{"compound": "a Si dangling bond (backed by three C) with Sb in place of the Si near the interface of nitrided SiO2 on the polar faces of 4H-SiC", "system": "0.7 Å into the 4H-SiC from interface 1, the Si face, (0001), of 4H-SiC against nitrided SiO2", "method": "DFT-HSE06", "remark": "one site in one model; this method missed its lab check", "+1/0 trap level above the valence band edge of 4H-SiC [eV]": 0.02}